Simulation summary

| compound | space group | case | method | result |
|---|---|---|---|---|
| trigonal Pb2CdTe3 | P-3m1 | neutral missing Te atom (next to 3 Cd and 3 Pb), supercell size: 24 atoms, reference: pure elements | r²SCAN | formation energy 2.25 eV |
| (001)-oriented monoclinic PbCdOCl2 surface | P21/c | slab thickness = 8.9 Å | TASK | ionization energy 6.59 eV |